TaNbP2 (space group Imm2), +1.5% biaxial strain in the (001) plane, other dimensions held / r²SCAN / mean distance to the nearest neighbour 2.553 Å / shortest distance from Nb to its first shell of neighbours 2.557 Å / longest distance from Nb to its first shell of neighbours 2.571 Å
tetragonal BaCr2Sb2S (space group P4/mmm), in the unit cell of BaTi2Sb2S / GGA-PBEsol / mean distance to the nearest neighbour 2.665 Å / mean distance from the Cr site to its 2 nearest neighbours 2.341 Å